Computed values

Q: What does DFT-HSE06 give for As on Si's site next to Zr on Si's site in α-quartz SiO2 in P3221 (charge 0, spin 1/2, about C1 symmetry, nucleus: O with 2 Si at 1.62 to 1.63 Å, 4.22 Å from the atom with the most spin) (remark: this charge is never the stable one)?
A: The principal ¹⁷O hyperfine value (smallest in size) is -1.06 MHz, the principal ¹⁷O hyperfine value (middle in size) is -1.10 MHz, the principal ¹⁷O hyperfine value (largest in size) is -9.17 MHz and the core-polarization part of the isotropic ¹⁷O hyperfine coupling is 2.08 MHz.

Q: What does DFT-HSE06 give for a Pd dopant on a Ga site (Pd_Ga) in β-Ga2O3 (charge 0, spin 1/2, on the Ga site with 6 O at a mean 2.00 Å, about C1 symmetry, nucleus: O with 3 Ga at 1.88 to 2.10 Å and 1 Pd at 2.06 Å, 2.06 Å from the atom with the most spin)?
A: The principal ¹⁷O hyperfine value (smallest in size) is -15.4 MHz, the principal ¹⁷O hyperfine value (middle in size) is -15.6 MHz, the principal ¹⁷O hyperfine value (largest in size) is -29.9 MHz and the core-polarization part of the isotropic ¹⁷O hyperfine coupling is 3.24 MHz.

Q: What does DFT-HSE06 give for a Cl–N defect pair (Cl_O–N_O) in monoclinic ZrO2 in P21/c (charge +1, spin 1/2, on the O site with 3 Zr at a mean 2.09 Å and the O site with 3 Zr at a mean 2.09 Å, about C1 symmetry, nucleus: O with 4 Zr at 2.19 to 2.31 Å, 2.89 Å from the atom with the most spin) (remark: this charge is never the stable one)?
A: The principal ¹⁷O hyperfine value (smallest in size) is -3.89 MHz, the principal ¹⁷O hyperfine value (middle in size) is -3.96 MHz, the principal ¹⁷O hyperfine value (largest in size) is -12.5 MHz and the core-polarization part of the isotropic ¹⁷O hyperfine coupling is 2.07 MHz.

Q: What does DFT-HSE06 give for Si on Al's site next to a vacancy of O in theta-Al2O3 in C2/m (charge 0, spin 1/2, on the Al site with 4 O at a mean 1.77 Å and the O site with 3 Al at a mean 1.79 Å, about C1 symmetry, nucleus: O with 3 Al at 1.76 to 1.86 Å, 3.36 Å from the atom with the most spin)?
A: The principal ¹⁷O hyperfine value (smallest in size) is -30.7 MHz, the principal ¹⁷O hyperfine value (middle in size) is -31.2 MHz, the principal ¹⁷O hyperfine value (largest in size) is -38.9 MHz and the core-polarization part of the isotropic ¹⁷O hyperfine coupling is 1.26 MHz.

Q: What does DFT-HSE06 give for a Sc–vacancy defect pair (Sc_Hf–V_O) in ordered Hf0.5Zr0.5O2 in Pc (polar orthorhombic phase, Hf and Zr in alternate (001) planes, charge 0, spin 1/2, on the O site with 2 Hf and 1 Zr at a mean 2.11 Å, about C1 symmetry, nucleus: O with 2 Zr at 2.05 to 2.16 Å and 1 Hf at 2.10 Å, 4.84 Å from the atom with the most spin)?
A: The principal ¹⁷O hyperfine value (smallest in size) is -5.86 MHz, the principal ¹⁷O hyperfine value (middle in size) is -5.96 MHz, the principal ¹⁷O hyperfine value (largest in size) is -14.7 MHz and the core-polarization part of the isotropic ¹⁷O hyperfine coupling is 2.12 MHz.